At the DFT-LDA level, trigonal PbSi5Ge6 (P3m1, #156) (under 1.5 GPa) shows a density of states N(E) averaged over approximately E_F ± 0.4 eV of 0.166 states/eV per atom.

At the DFT (PBEsol) level, rhombohedral Co9WTa2 (R3m, #160) (+1.5% (10-10) biaxial strain) shows a density of states N(E) averaged over approximately E_F ± 0.4 eV of 1.014 states/eV per atom, a strain energy of 8.278 meV/atom and a mean in-plane stress σ_∥ (positive = tensile) of 7.699 GPa.